Calculated properties

carbon (C) (No. 227), complex of a substitutional Sn atom and an interstitial H atom (Sn_C–Hᵢ), lowest-energy configuration for each charge state by DFT-r2SCAN (remark: the pair may not be bound) => relaxation volume (charge 0) 21.8 Å³, slope of the formation energy with tensile biaxial strain in the (001) plane (charge 0, minimum over orientations) -1168 meV/%, slope of the formation energy with tensile biaxial strain in the (001) plane (charge 0, maximum over orientations) -959 meV/%, slope of the formation energy with tensile strain under uniaxial stress along [110] (charge 0, minimum over orientations) -682 meV/%, slope of the formation energy with tensile strain under uniaxial stress along [110] (charge 0, maximum over orientations) -469 meV/%
amorphous SnO2, reaction Sn-O + NH3 → Sn-NH2 + H-O of one molecule with one Sn-O bond, at one 2.12 Å bond picked as typical, with the attacked Sn bonded to 6 O, and the leaving O to 4 Sn at angles of 95°, 100° and 117° to the bond by rev-vdW-DF2 on r2SCAN+rVV10 geometries (remark: not checked against measurements; a learned potential made the glass; other bonds change too; the search is unsure in glasses with a metal) => energy of the molecule beside the bond before it reacts (relative to the free gas and the empty glass) 1.81 eV
amorphous SiO₂ surface carrying 4.1 × 10¹⁴ OH/cm², band of the symmetric C-H stretch of CH3 bonded to C (one mode per cell) at the reacting site before the step O-H* + O-Ru(EtCp)* → (O)2Ru* + EtCpH (earlier: Ru(EtCp)(dmpd) binds at O-H and loses dmpd as Hdmpd; dmpd = 2,4-dimethylpentadienyl), 1.5 nm² supercell by rev-vdW-DF2 (remark: not checked against measurements; one small patch, and a learned potential made the glass) => infrared intensity (per cell, field normal to the surface) 6.3 km/mol
gaseous Te(SiH3)2, name: bis(silyl)tellurium by binary-encounter-Bethe (BEB) theory on G0W0 levels//ωB97X-D3(BJ) (remark: not checked against measurements) => total electron-impact ionization cross section at 70 eV 14.9 Å², total electron-impact ionization cross section at 100 eV 13.5 Å², total electron-impact ionization cross section at 200 eV 9.73 Å², total electron-impact ionization cross section at 500 eV 5.28 Å², total electron-impact ionization cross section at 1000 eV 3.10 Å²
amorphous indium gallium oxide with an atomic In:Ga ratio of 1:2, O atom (bonded to 1 In and 2 Ga; 3.12 Å from the defect) at interstitial H (charge -1; as H on metal; nearest metals Ga at 1.6 Å, In at 2.1 Å, Ga at 2.8 Å, Ga at 2.8 Å and Ga at 2.8 Å) by HSE06 on r2SCAN geometries (remark: such values missed their lab check; a learned potential made the glass; usually not the lowest form at this charge; the sign means little, as η is near 1) => quadrupole coupling C_Q of ¹⁷O -3.98 MHz
tungsten carbide (WC) (No. 187), WC structure, under uniaxial compressive stress along [21̄1̄0] by DFT-r2SCAN (remark: the structure may change to another form before the highest stress; past the first instability in r2SCAN) => volume change (at 22% compressive strain) -9.7 %, volume change (at 23% compressive strain) -9.3 %, volume change (at 24% compressive strain) -8.9 %, volume change (at 26% compressive strain) -9.3 %, volume change (at 28% compressive strain) -9.8 %, volume change (at 30% compressive strain) -9.8 %
Si₄O₅N₂/Si(001) interface, Si dangling bond (backed by three Si, a model of the Pb1 centre) near the interface, 1.0 Å into the Si from interface 2, total charge 0, reaction: Si-F → bare Si + F in a nearby bond by HISS + transition-state theory with a kT/h prefactor (remark: one path at one site in one model; the bonds that change differ from those named; may include a change elsewhere in the stack; not checked against measurements) => log10 of the forward rate per second (at 125 °C) -20.4, log10 of the forward rate per second (at 400 °C) -6.5
amorphous In-Ga oxide (In:Ga = 1:1), O atom (bonded to 2 In and 1 Ga; 3.65 Å from the defect) at interstitial H (charge +1; as a hydroxyl; nearest metals Ga at 2.4 Å, Ga at 2.5 Å, Ga at 2.5 Å, Ga at 2.6 Å and In at 3.2 Å) by DFT-r2SCAN (remark: such values missed their lab check; a learned potential made the glass) => quadrupole coupling C_Q of ¹⁷O 5.35 MHz, field-gradient asymmetry η 0.71